Computed values

| compound | space group | system | method | remark | result |
|---|---|---|---|---|---|
| H interstitial near the interfaces of HfO₂ on SiO₂ on Si(001) | - | 0.2 Å on the Si side of interface 1, the top Si(001) face under SiO₂, coordinated by 2 Si at charge +1 and by 1 Si at charge -1 | HSE06 | one site in one model; this method missed its lab check; includes rebonding | unrelaxed charge transition level (+1 → 0, initial-state geometry) with respect to the valence band top of Si 1.09 eV; reorganisation energy released in charge state 0 after vertical charge transition from +1 0.38 eV; unrelaxed charge transition level (0 → +1, initial-state geometry) with respect to the valence band top of Si 0.25 eV; reorganisation energy released in charge state +1 after vertical charge transition from 0 0.46 eV; mass-weighted displacement ΔQ between charge states +1 and 0 5.5 amu^½ Å |
| CuAu-ordered AlGaAs₂ | P4̄m2 | Nᵢ center, alloy with ordered site occupancies | DD-RSH-CAM | - | shortest N–As bond length, q = +1 1.78 Å; shortest N–As bond length, q = 0 1.81 Å; shortest N–Al bond length, q = -1 1.78 Å |